HSE06 run on an O vacancy with added S near the interface of amorphous HfO2 on amorphous SiO2, 0.3 Å into the amorphous HfO2 from interface 1 (remark: one site in one model; the passivant doesn't stay bonded at the defect) finished: net spin moment (charge state +5) = 1 μB, length of the S atom's shortest bond, to O (charge state +5) = 1.441 Å, intrinsic atomic orbital (IAO) charge of the S atom (charge state +5) = 1.16 e, largest Hirshfeld spin of one atom, on S (charge state +5) = 0.53 μB
rev-vdW-DF2 run on H2O2(ad) → 2 OH(ad) on Ir(111) (PF3 precoverage: 2.9 nm⁻²), A = 1.03 nm² (remark: this method missed its lab check on clean surfaces' barriers) finished: activation barrier from the adsorbed reactant = 0.06 eV, reverse activation barrier from the separately adsorbed products = 2.39 eV, energy of the transition state less that on the clean surface, both relative to the gas = -0.05 eV
HSE06 on r2SCAN geometries run on a-InGaZnO4, O atom (bonded to 3 In and 1 Zn; 3.13 Å from the defect) at an O vacancy with one H 2.2 Å away (charge -1; as H on metal; the missing O was bonded to 1 In, 1 Ga and 1 Zn; the metals nearest to the vacant site are In at 1.6 Å, Ga at 1.7 Å, Zn at 2.5 Å, Zn at 2.7 Å and Ga at 3.7 Å) (remark: such values missed their lab check; a learned potential made the glass; metals trap two of the electrons, and in HSE06 such forms are almost never as stable as charge +1; the sign means little, as η is near 1) finished: quadrupole coupling C_Q of ¹⁷O = -2.68 MHz
PBE0-D3(BJ)//ωB97X-D3(BJ) run on gaseous MoCl5(thf)⁻, triplet, anion of: pentachloro(tetrahydrofuran)molybdenum (remark: the singlet is spin-contaminated, so the true gap is probably about twice this) finished: electronic energy of the singlet relative to the triplet = 0.36 eV
DD-PBE0 run on H_i defect in amorphous In-Si oxide, cation ratio In:Si = 5:1, sample #6, 155 atoms (remark: a learned potential made the glass; not checked against measurements) finished: transition level below conduction band (+1/-1, between each charge's most stable site, counting only the hydride at -1) = -0.73 eV, transition level below conduction band (+1/-1, between each charge's most stable site) = -0.17 eV
r2SCAN+rVV10 run on LaF3(0001), ligand transfer F* + AlCl(CH3)2 → CH3* + AlFCl(CH3), which hands CH3 to a top La atom (originally bonded to 9 F; already with 1 CH3 in place of as many F), cell area 1.33 nm² (remark: the ligand ends on another atom) finished: C-La distance in the product between the atoms that were meant to bond = 3.76 Å
RPBE//r2SCAN+rVV10 run on otherwise clean 2×1 surface of fully strained Si0.5Ge0.5(001) on Si, in-plane strain −2.0%, reaction SiH2Cl* → SiH2* + Cl* (decomposition of an adsorbed fragment; the group's Cl moves to a surface Si atom that is three or more bonds from its site, and its Si atom bonds to a surface Si atom that is two bonds from its site) at the two atoms of one dimer (Si-SiH2Cl and Si-Cl), surface supercell of 2.36 nm² (remark: not checked against measurements; a state with two lone dangling bonds may have a lower, spin-polarized form; one random arrangement of the alloy; the reference surface relaxed to a lower form) finished: reaction energy = -0.29 eV
DD-PBE0 on HSE06 geometries run on rutile SnO2 in P42/mnm, #136, Sn-site Cr, charge -1, spin 3/2, about D2h symmetry, nucleus: Cr with 6 O at 2.02 to 2.03 Å, part of the defect and with the most spin finished: net spin on the atom (in its Voronoi cell) = 2.874 electrons
optB86b-vdW on r2SCAN geometries run on WC in P-6m2, #187, Ir diffusion via vacancies, substitutional on the C site, paired with V_C (remark: not checked against measurements; the host rearranges differently round the pair and the lone vacancy) finished: solute-vacancy binding energy (positive if they attract) = 1.42 eV
RPBE on r2SCAN geometries run on GaSb in F-43m, recoiling Sb atom, bonded to 4 Ga, 144-atom cell at 0 K, kicked along [0.75 0.4 1], 54° from pointing at a bonded neighbour, on a line that passes 1.4 Å from the Sb atom 4.1 Å ahead, one trajectory after a recoil of 13.1 eV (remark: not checked against measurements) finished: energy stored in the relaxed damage = 1.26 eV
r2SCAN run on regular Si-Si bond with added H near the interface of SiO2 on Si0.75Ge0.25(001) strained to Si, distance from interface 1 into the Si0.75Ge0.25: 1.5 Å (remark: one site in one model; the passivant doesn't stay bonded at the defect; the defect moves or rebonds away from this site; not checked against measurements) finished: binding energy (positive if bound) relative to interstitial H 8.3 Å into the Si0.75Ge0.25 (Fermi level at the VBM of Si0.75Ge0.25) = 1.08 eV, binding energy (positive if bound) relative to interstitial H 8.3 Å into the Si0.75Ge0.25 (Fermi level at mid-gap of Si0.75Ge0.25) = 1.29 eV, binding energy (positive if bound) relative to interstitial H 8.3 Å into the Si0.75Ge0.25 (Fermi level at the CBM of Si0.75Ge0.25) = 1.08 eV
r2SCAN+rVV10 run on Pca2_1 Hf0.5Zr0.5O2 (101) slab in vacuum (8 cation layers), polarization along the c axis, alternating Hf/Zr layers, coverage of 3 H2O per 37 Å² on each surface (remark: not checked against measurements; the bare film is only metastable; it may have no barrier to the lower form; sensitive to the arrangement of H; only metastable) finished: change in ionisation energy from the bare film (from the bulk band edge, mean of both faces) = -0.40 eV
rev-vdW-DF2 run on the reaction CH3Cl* → CH3* + Cl* on Si-terminated Mo5Si3(110) finished: C-Cl distance in the transition state (breaking bond) = 2.52 Å, magnitude of the transition state's imaginary frequency (rigid slab) = 185 cm-1, net Bader charge on the adsorbate in the transition state = -0.39 e, zero-point correction to the forward barrier = -0.11 eV
harmonic transition-state theory on r2SCAN+rVV10//rev-vdW-DF2 run on reaction between adsorbed Al(CH3CH(CH2)CH3)2 and adsorbed RuF5 yielding Al(CH3CH(CH2)CH3)2F and RuF4 adsorbates on aluminum-terminated RuAl(100) (remark: the same calculation in rev-vdW-DF2 missed its lab check on barriers; only an estimate, as no saddle converged) finished: log10 of the backward rate constant in s⁻¹ (300 °C, per site at unit coverages) = -13.0
PBEsol on HSE06 geometries run on wurtzite AlN in P63mc, Hf on Al's site next to Zn on Al's site, charge -1, spin 1/2, about Cs symmetry, nucleus: N with 4 Al at 1.87 to 1.90 Å, 3.55 Å from the atom with the most spin finished: isotropic ¹⁴N hyperfine coupling a = 26.7 MHz, axial ¹⁴N hyperfine coupling b (A∥ = a + 2b) = 1.16 MHz, quadrupole coupling eQVzz/h of ¹⁴N = 0.05 MHz, net spin on the atom (in its Voronoi cell) = 0.040 electrons
HSE06 run on monoclinic (P21/c) ZrO2 with Ho on 18.8% of the cation sites and compensating vacancies on 4.69% of the O sites, stress-free, one quasi-random Zr26Ho6O61 cell (remark: not checked against measurements) finished: mean optical permittivity = 4.30